DFT results

rev-vdW-DF2//r2SCAN+rVV10 gives CO on amorphous SiO₂ with 4.1 Si-CH₃ groups/nm² (non-dissociative adsorption, θ = 0.69 nm⁻²) (remark: not checked against measurements; one small patch, and a learned potential made the glass) an adsorption energy (negative if bound) of -0.20 eV.